First-principles data

r2SCAN run on CaGa₃LiRu in R3m, #160, under biaxial strain of -1.5% in the (0001) plane (remark: doubtful: two programs disagree under PBEsol) finished: strain-induced change in total energy = 3.713 meV atom⁻¹